DFT results

A C atom (in C8H21HfN2; bonded to 2 H, N and C; C-N 1.46 Å, C-C 1.53 Å; one of 3 alike) of the adsorbed product of the step O-Hf(NEt2)3* → O-HfH(NEt2)2* + EtN=CHMe (earlier: Hf(NEt2)4 binds at O-H and loses NEt2 as HNEt2) on α-cristobalite SiO2(101) with 4.9 single silanols per nm² (coverage 0.61 per nm²) was studied in r²SCAN ΔSCF on r²SCAN+rVV10 geometries (remark: not checked against measurements; the product may have lower forms), where its core-level C 1s binding-energy shift (relative to C bonded to 2 H, N and C in gaseous Hf(NEt2)4) equals -0.04 eV, its initial-state part of the C 1s shift (relative to C bonded to 2 H, N and C in gaseous Hf(NEt2)4) equals 0.43 eV and its final-state (screening) part of the C 1s shift (relative to C bonded to 2 H, N and C in gaseous Hf(NEt2)4) equals -0.47 eV.
A C atom (bonded to 3 H and N, and to Ru of the surface; one of 2 alike) of intact adsorbed Ta(NMe2)5 on clean Ru(0001) surface (at a coverage of 0.99/nm²) was studied in PBEsol ΔSCF on r²SCAN+rVV10 geometries (remark: not checked against measurements; at best metastable, as a reacted form is lower), where its C 1s photoemission binding-energy shift ΔE_b from the C site bonded to 3 H and N in the gas-phase PDMAT precursor, corrected by adding the surface's pre-adsorption work function equals -0.29 eV.
A C atom (in C8H10O2Ru; bonded to 2 H, C and Ru; one of 2 alike) of the adsorbed product of the step Ru(dmbd)(CO)3 → Ru(dmbd)(CO)2* + CO (dmbd = 2,3-dimethylbutadiene) on hydroxylated α-Al₂O₃(0001) (15.3 bridging OH/nm²) (at a coverage of 0.73/nm²) was studied in PBEsol ΔSCF on r²SCAN+rVV10 geometries (remark: not checked against measurements; the product may have lower forms), where its core-level C 1s binding-energy shift (relative to C bonded to 2 H, C and Ru in gaseous Ru(dmbd)(CO)3) equals -1.42 eV.
A C atom (in C5H7O2; bonded to 3 H and C; one of 2 alike) of reacted acetylacetone (enol) (split into C5H7O2 (on Hf) and H (on O)) on HfO₂(001) (monoclinic, clean surface) (at a coverage of 0.95/nm²) was studied in PBEsol ΔSCF on r²SCAN+rVV10 geometries (remark: not checked against measurements; the surface is metastable, as it has a lower form; other products may be lower), where its C 1s XPS chemical shift vs. C bonded to 3 H and one C (1.50 Å bond to its heavy neighbor) in gaseous acetylacetone equals 0.03 eV.